Within r2SCAN meta-GGA, KNa2Sc3Se6 [Cm, monoclinic] is found to have a static permittivity of 15.5.